Simulation summary

rhombohedral potassium hexafluororuthenate(V) (KRuF6) [R-3] was studied in r2SCAN, where its crystallographic density Dx equals 3.64 g/cm^3, its E_hull (compound itself excluded from the hull) equals -166 meV atom⁻¹ and its cohesive energy equals 3.94 eV atom⁻¹.
Within r2SCAN, SrLaMgRuO6 [Pc] is found to have a crystallographic density Dx of 6.07 g/cm^3, an E_hull (compound itself excluded from the hull) of -21 meV atom⁻¹ and a cohesive energy of 5.77 eV atom⁻¹.
tetragonal Na2CuF4 [I4/mmm] was studied in r2SCAN, where its crystallographic density Dx equals 3.56 g/cm^3, its E_hull (compound itself excluded from the hull) equals 261 meV atom⁻¹ and its cohesive energy equals 3.62 eV atom⁻¹.
Measurements on AlPO4 (phase not stated) find a density of 2.56 g/cm³ (296 K). CrVO4-type aluminium orthophosphate was studied in r2SCAN, where its crystallographic density Dx equals 3.50 g/cm^3, its E_hull (compound itself excluded from the hull) equals 55 meV atom⁻¹ and its cohesive energy equals 5.86 eV atom⁻¹.
tetragonal nickel(III) fluoride (NiF3) [I4_1/a] was studied in r2SCAN+U, where its crystallographic density Dx equals 3.20 g/cm^3 and its E_hull (compound itself excluded from the hull) equals 31 meV atom⁻¹.
Within r2SCAN, rhombohedral Ba3Y4O9 [R-3c] is found to have a crystallographic density Dx of 5.56 g/cm^3 and a cohesive energy of 6.49 eV atom⁻¹.
Within r2SCAN+rVV10, rhombohedral CmBO3 [R-3c] is found to have a crystallographic density Dx of 7.86 g/cm^3, an E_hull (compound itself excluded from the hull) of 54 meV atom⁻¹ and a cohesive energy of 6.98 eV atom⁻¹.
Experimentally, Be3P2 (I41/acd) has a density of 2.23 g/cm³ (tetragonal). Within r2SCAN, tetragonal triberyllium diphosphide (Be3P2) [I4_1/acd] is found to have a crystallographic density Dx of 2.24 g/cm^3, an E_hull (compound itself excluded from the hull) of -92 meV atom⁻¹ and a cohesive energy of 3.97 eV atom⁻¹.
orthorhombic Sr(OCN)2 [Fdd2] was studied in r2SCAN, where its crystallographic density Dx equals 2.81 g/cm^3, its E_hull (compound itself excluded from the hull) equals 108 meV atom⁻¹ and its cohesive energy equals 5.87 eV atom⁻¹.
orthorhombic germylpotassium (KGeH3) [Pnma] was studied in r2SCAN, where its crystallographic density Dx equals 2.30 g/cm^3, its E_hull (compound itself excluded from the hull) equals -31 meV atom⁻¹ and its cohesive energy equals 2.53 eV atom⁻¹.
As measured, Ti3Sn (P63/mmc) has a density of 6 g/cm³. Within PBE, cubic Ti3Sn [Pm-3m] is found to have a crystallographic density Dx of 6.02 g/cm^3, an E_hull (compound itself excluded from the hull) of 37 meV atom⁻¹, a cohesive energy of 5.02 eV atom⁻¹ and a total DOS at the Fermi energy of 1.30 per eV per atom.
triclinic Co2F7 [P-1] was studied in r2SCAN, where its crystallographic density Dx equals 3.99 g/cm^3 and its cohesive energy equals 3.69 eV atom⁻¹.
Within PBEsol, Ti4FeGe3 [I4/mcm] is found to have a crystallographic density Dx of 6.61 g/cm^3 and a total DOS at the Fermi energy of 0.80 per eV per atom.
orthorhombic Sc3Hf2Si3 [Cmcm] was studied in r2SCAN, where its crystallographic density Dx equals 6.36 g/cm^3, its cohesive energy equals 5.64 eV atom⁻¹ and its total DOS at the Fermi energy equals 0.471 per eV per atom.
In experiments on CuHgSeBr (orthorhombic), the density is 6.9 g/cm³ (X-ray density from lattice parameters, X-ray diffraction). Within PBE, orthorhombic CuHgSeBr [Pmma] is found to have a crystallographic density Dx of 6.41 g/cm^3, an E_hull (compound itself excluded from the hull) of 10 meV atom⁻¹ and a cohesive energy of 2.21 eV atom⁻¹.
Within r2SCAN, hexagonal GdCo3Ni2 [P6/mmm] is found to have a crystallographic density Dx of 9.08 g/cm^3, an E_hull (compound itself excluded from the hull) of 44 meV atom⁻¹, a cohesive energy of 4.72 eV atom⁻¹ and a total DOS at the Fermi energy of 0.96 per eV per atom.
monoclinic NdCuZnP2 [P2/m] was studied in PBE, where its crystallographic density Dx equals 5.91 g/cm^3 and its total DOS at the Fermi energy equals 0.07 per eV per atom.
Measurements on Mg3Bi2 (hexagonal, P-3m1) find a density of 5.94 g/cm³. cubic trimagnesium dibismuthide (Mg3Bi2) [Ia-3] (non-spin-polarized) was studied in r2SCAN, where its crystallographic density Dx equals 5.22 g/cm^3 and its cohesive energy equals 2.26 eV atom⁻¹.
tetragonal NiInCl3 [I4/mcm] was studied in r2SCAN+U+rVV10, where its crystallographic density Dx equals 4.20 g/cm^3 and its E_hull (compound itself excluded from the hull) equals 153 meV atom⁻¹.
orthorhombic Mn6FeIr3 [Cmmm] was studied in r2SCAN, where its crystallographic density Dx equals 11.82 g/cm^3, its E_hull (compound itself excluded from the hull) equals 47 meV atom⁻¹, its cohesive energy equals 4.86 eV atom⁻¹ and its total DOS at the Fermi energy equals 0.61 per eV per atom.
As measured, PbBr2 (orthorhombic, Pnma) has a density of 6.69 g/cm³ (298 K). rhombohedral plumbous bromide (PbBr2) [R-3m] was studied in vdW-DF-cx, where its crystallographic density Dx equals 5.74 g/cm^3 and its E_hull (compound itself excluded from the hull) equals 31 meV atom⁻¹.
Within r2SCAN+U, monoclinic Sr2MnOF5 [C2/m] is found to have a crystallographic density Dx of 4.93 g/cm^3.
Measurements on Mg2TiO4 (Fd-3m) find a density of 3.52 g/cm³ (single crystal, synthetic octahedral crystals, specific gravity). Within r2SCAN, inverse spinel dimagnesium titanate [Imma] is found to have a crystallographic density Dx of 3.56 g/cm^3, an E_hull (compound itself excluded from the hull) of 26 meV atom⁻¹ and a cohesive energy of 5.92 eV atom⁻¹.
Within PBE, hexagonal Co3Rh [P6_3/mmc] is found to have a crystallographic density Dx of 9.78 g/cm^3, an E_hull (compound itself excluded from the hull) of 16 meV atom⁻¹, a cohesive energy of 5.18 eV atom⁻¹ and a total DOS at the Fermi energy of 0.95 per eV per atom.